Computed values

With HSE06 at r²SCAN's lattice, we obtain for the O_C–S_C center in 4H-carborundum [P63mc] (4H, q = 0, C1 defect symmetry) (remark: the structure may be metastable in r2SCAN) a mean distance from O to 2 Si neighbours (for the defect's O) of 1.647 Å.